orthorhombic C3CrTaZr (Imm2, orthorhombic), point defect N_C (site 1 of 3), site fraction 1/15 | DFT-PBEsol | electronic density of states near the Fermi level (within about 0.4 eV) 0.465 states/eV per atom | spin polarization near E_F 36.33 % | net magnetic moment of the simulation cell (spin only) 9.829 Bohr magnetons
trigonal Ga2MnNi3(10-10) (P-3m1, trigonal), film 3.5 angstroms in thickness | DFT-HSE06 | net spin moment 0.8 Bohr magnetons per atom